Simulation summary

compound, case, functional, bond length P-C (the shortest at the defect) [Å], net spin moment [μB]
4H-SiC, "complex of a Si-site vacancy and a P atom occupying a Si lattice site (V_Si–P_Si), 4H host, defect charge -2, C1 with pseudo-Cs symmetry", r2SCAN meta-GGA, 1.694, 1